Computed values

formula  case  method  remark  result
dried amorphous SiO2, with strained, exposed Si and 1.4 free OH per nm²  reaction [C4H9S]* + Hf(NMe2)4 → NMe2* + [C4H9S]Hf(NMe2)3 (Hf(NMe2)4 = tetrakis(dimethylamido)hafnium) at a full inhibitor layer of butanethiol (bound by BuSH → C4H9S* + H*; 0.7 per nm²), 1.45 nm² cell  ωB97M-V//r²SCAN+rVV10  not checked against measurements; one patch of a glass that a learned potential made; the separated products may be too high; the slab has a lower form  overall energy change of reaction from isolated reactants to isolated products -0.26 eV
pristine TiN(100)  reaction MoO2Cl2 → MoO2Cl* + Cl* at a full inhibitor layer of diethyl sulfide (bound by Et2S → C2H5S* + C2H5*; 2.2 per nm²), 1.78 nm² of surface per supercell  r²SCAN+rVV10  not checked against measurements  E(adsorbed products) − E(separated reactants) -3.32 eV
SiClF3(a) → SiF3(a) + Cl(a) on the Si-terminated (111) face of CoSi2  -  rev-vdW-DF2  not checked against measurements  ΔrE for separately adsorbed species -0.77 eV
reaction AlH2(iPr-amd)* → AlH2* + iPr-amd* on Cu(111)  iPr-amd: N,N'-diisopropylacetamidinate  r²SCAN+rVV10//rev-vdW-DF2  this method puts whole depositions too far uphill  ΔrE for separately adsorbed species 1.24 eV
reaction Ir(CH3C(O)CC(CH3)O)(acac)2* → Ir(acac)2* + CH3C(O)CC(CH3)O* on Ir(111)  acac: acetylacetonate  RPBE//rev-vdW-DF2  this method puts whole depositions too far uphill  ΔrE for separately adsorbed species -1.00 eV
CH3O* dissociation to HCHO* + H* on the (110) face of the γ phase of TiAl, Al-terminated  -  r²SCAN+rVV10//rev-vdW-DF2  not checked against measurements; the slab's lower magnetic state isn't used  ΔrE for separately adsorbed species -0.14 eV
a-SiCN:H with 21 at.% H (modeled as Si46N32C26H28)  reaction Si-H + H2O → Si-OH + H2 of one molecule with one Si-H bond, at one 1.49 Å bond picked for a low transition state and for a low product, with the attacked Si bonded to 1 H and 3 N, and the leaving H to 1 Si  PBE0-D3(BJ) on r²SCAN+rVV10 geometries  the same calculation in r2SCAN+rVV10 missed its lab check on reaction energies; the glass is a bond-switching model; this glass's gap and easiest reactions may be those of defects  reaction energy ΔE (from the isolated molecule and bare glass, byproduct released as gas, negative if favorable) -1.21 eV
m-ZrO2(-111) hydroxylated with 4.5 bridging OH nm⁻²  reaction [C2H5O]* + MoO2Cl2 → Cl* + [C2H5O]MoO2Cl at a full inhibitor layer of ethanol (bound by EtOH + OH* → C2H5O* + H2O; 4.5 per nm²), 1.33 nm² of surface per supercell  rev-vdW-DF2//r²SCAN+rVV10  not checked against measurements; other bonds change too  overall energy change of reaction from isolated reactants to isolated products 0.05 eV
the reaction CHCC* → CH* + C2* on Ni(111)  -  rev-vdW-DF2  not checked against measurements  ΔrE for separately adsorbed species 0.22 eV
elementary step CH3C(CH2)C(CH3)CH2O* + * → CH3C(CH2)C(CH3)CHO* + H* on Ru(10-15)  -  RPBE//rev-vdW-DF2  not checked against measurements  ΔrE for separately adsorbed species -0.69 eV
amorphous ZrSiO4  reaction Zr-O + H2O → Zr-OH + H-O of one molecule with one Zr-O bond, lowest found in a search over such bonds  r²SCAN on r²SCAN+rVV10 geometries  the same calculation in r2SCAN+rVV10 missed its lab check on reaction energies; a learned potential made the glass; the search is unsure in glasses with a metal; the attacked bond doesn't fully break  energy of reaction from the separated gas molecule and glass, negative when energetically favored -1.30 eV
clean Co(0001)  reaction HfCp(OMe)3 → Hf(C5H5)(OMe)2* + OMe* (HfCp(OMe)3 = (cyclopentadienyl)trimethoxohafnium), 0.84 nm² of surface per supercell  rev-vdW-DF2//r²SCAN+rVV10  not checked against measurements  reaction energy to the adsorbed products relative to the separated reactants (annealed surface) -1.52 eV
scission of surface-bound PO into adsorbed O and P on the Si-terminated (011) plane of PtSi (Miller indices referred to axes with b < a < c)  -  optB88-vdW//rev-vdW-DF2  not checked against measurements; the surface itself rearranges  ΔrE for separately adsorbed species 0.53 eV
a-HfO2 slab with 6.7 surface OH per nm²  reaction toluidine → toluidine* (which only swaps a proton with the surface; toluidine = p-toluidine), 1.19 nm² of surface per supercell  HSE06-D3(BJ)//r²SCAN+rVV10  not checked against measurements; one patch of a glass that a learned potential made; other bonds change too; the step only swaps a proton, and leaves the molecule whole  E(adsorbed products) − E(separated reactants) -1.70 eV
the reaction WCl* + H* → W* + HCl* on Si-terminated tetragonal WSi2(112)  -  optB88-vdW//rev-vdW-DF2  this method puts whole depositions too far uphill  ΔrE for separately adsorbed species 2.83 eV
organosilicate glass (SiCOH) with one methyl group to each Si (modelled as Si22C22O33H66)  reaction Si-CH3 + H2O → Si-OH + CH4 of one molecule with one Si-CH3 bond, at one 1.84 Å bond picked as typical, with the attacked Si bonded to 3 O and 1 C, and the leaving C to 3 H and 1 Si at angles of 111°, 111° and 111° to the bond  PBE0-D3(BJ) on r²SCAN+rVV10 geometries  the same calculation in r2SCAN+rVV10 missed its lab check on reaction energies; the glass is a bond-switching model  reaction energy ΔE (from the isolated molecule and bare glass, byproduct released as gas, negative if favorable) -1.10 eV
amorphous InGaZnO4  reaction In-O + H2O → In-OH + H-O of one molecule with one In-O bond, at one 2.1 Å bond picked for a low product, with the attacked In bonded to 5 O, and the leaving O to 2 In and 2 Zn at angles of 101°, 119° and 128° to the bond  rev-vdW-DF2 on r²SCAN+rVV10 geometries  the same calculation in r2SCAN+rVV10 missed its lab check on reaction energies; a learned potential made the glass; other bonds change too; the search is unsure in glasses with a metal; the molecule falls apart with no barrier; the attacked bond doesn't fully break  energy of reaction from the separated gas molecule and glass, negative when energetically favored -0.43 eV
otherwise H-terminated Si(001)-(2×1)  reaction Si2H6(g) → SiH3* + SiH3* (dissociative adsorption; SiH3 goes to the Si atom and SiH3 to the Sn atom) at the two atoms of one dimer (bare Si and bare Sn), slab model with a 2.36 nm² lateral cell  HSE06-D3(BJ)//r²SCAN+rVV10 with a CCSD(T) cluster correction  not checked against measurements; one fragment hasn't reached its own site; other bonds change too  reaction energy relative to the separated reactants -0.59 eV
Si(100)-(2×1):H with one H per dimer atom  reaction Si-H* + HfCl4 → Si-HfCl3* + HCl, 1.18 nm² of surface per supercell  HSE06-D3(BJ)//r²SCAN+rVV10  not checked against measurements  E(adsorbed products) − E(separated reactants) 0.72 eV; overall energy change of reaction from isolated reactants to isolated products 1.11 eV; energy required to desorb the gaseous product 0.40 eV
CCN* → C2* + N* on the Si-terminated C54-TiSi2(111) surface  -  r²SCAN+rVV10//rev-vdW-DF2  not checked against measurements; the surface itself rearranges  ΔrE for separately adsorbed species -0.17 eV
loss of F from Al(CH3CH(CH2)CH3)F* forming Al(CH3CH(CH2)CH3)* and F* over RuAl(100) (Al-terminated)  -  r²SCAN+rVV10//rev-vdW-DF2  this method puts whole depositions too far uphill  ΔrE for separately adsorbed species 0.92 eV
the reaction CHNH* → CNH* + H* on Mo(110)  -  RPBE//rev-vdW-DF2  not checked against measurements  ΔrE for separately adsorbed species -0.01 eV
the reaction SiF2I* → SiF2* + I* on Si-terminated MnP-type RhSi(011) (axes b < a < c)  -  optB88-vdW//rev-vdW-DF2  not checked against measurements  ΔrE for separately adsorbed species -0.41 eV
H-covered Si(001)-2×1 with unrebonded SB steps  reaction Cl(g) + H* → HCl(g) (abstraction by a radical) at a surface Si atom at a step's edge, 4.73 nm² cell  RPBE//r²SCAN+rVV10  not checked against measurements; other bonds change too  reaction energy after desorption of the gaseous product, relative to the separated reactants -1.18 eV; reaction energy ΔE, separated reactants → adsorbed products (before desorption) -1.14 eV; energy of desorption of the gaseous product -0.03 eV